Simulation summary

MnRh2Te4 in Fd-3m by r2SCAN+rVV10 => electrons per atom (filled shells, Te 5p) 4.3, band centre from the valence band top (filled shells, Te 5p) -3.16 eV
ZrTa2Te6 in C2/m by r2SCAN+rVV10 => states at Fermi level with spin-orbit coupling 0.62 per eV per atom
Sc2Mg2AuCd3 in P-4m2 by DFT-r2SCAN => resistivity times mean free path along worst axis 20.6 ×10⁻¹⁶ Ω m²
Ba3PN in Pmc2_1 by r2SCAN+rVV10 => theoretical least direct gap 1.16 eV
Sc4IrTe in Pnma by DFT-r2SCAN => states at the Fermi level 0.72 per eV per atom
Ca2MgRh4Ge3 in P-4m2 by DFT-r2SCAN => width of hyperbolic range 0.00 eV, mean interband ε2 from 800 to 2500 nm 39
HgMn(SeO4)2 in C2/m by r2SCAN+U shifted to the HSE06 gap => refractive index at long wavelengths 1.87, electronic permittivity 3.48, refractive index at 589 nm 1.92, birefringence at long wavelengths 0.061, birefringence at 589 nm 0.073, onset of direct absorption at 1 per μm 2.86 eV
FeNi in C2/m by DFT-r2SCAN => electrons per atom (filled shells, Fe 3d) 6.7, band centre from the Fermi level (filled shells, Fe 3d) -2.96 eV, electrons per atom (filled shells, Ni 3d) 8.8, band centre from the Fermi level (filled shells, Ni 3d) -2.36 eV
AuZn11In in C2/m by DFT-r2SCAN => interband ε2 (3 eV) 8.1, interband ε2 (5 eV) 1.9
Tl2SnVBr6 in P2_1/c by r2SCAN+U+rVV10 => magnetic moment 0.00 μB/atom
MnRuP in Pnma by DFT-r2SCAN => states at the Fermi level 0.055 per eV per atom
VMn3Co4 in I4/mmm by DFT-r2SCAN => mean Bader basin volume (V) 9.7 Å³, mean Bader basin volume (Mn) 11.0 Å³, mean Bader basin volume (Co) 13.0 Å³